DFT results

| Crystal | Symmetry | Method | Result |
|---|---|---|---|
| BaAlSiH | P3m1 | AMSET without the carriers' screening of phonons (r2SCAN's bands fitted to HSE06's, with spin-orbit coupling) | hole mobility at p = 10¹⁹ cm⁻³ and 300 K (AMSET) 43 cm²/(V s); hole POP scattering rate at room temperature (undoped crystal) 26.7 per ps; ratio of POP to total scattering rate for holes in the pristine crystal at room temperature 88 % |
| GaPN2 | Cc | AMSET (r2SCAN's bands fitted to HSE06's, with spin-orbit coupling) | hole mobility at p = 10¹⁹ cm⁻³ and 300 K (AMSET) 73 cm²/(V s); hole POP scattering rate at room temperature (undoped crystal) 20.6 per ps; ratio of POP to total scattering rate for holes in the pristine crystal at room temperature 90 % |
| CaHI (calcium hydride iodide) | P4/nmm | r2SCAN | hole mobility at p = 10¹⁹ cm⁻³ and 300 K (AMSET) 24 cm²/(V s) |